Calculated properties

r2SCAN gives a neutral Sr vacancy in SrMoF6 (Fm-3m) (32-atom cell) (remark: doubtful: the average over energy may be far from the value at the Fermi level itself, and can even change the other way) a DOS within ~0.4 eV of EF of 0.397 states/eV per atom.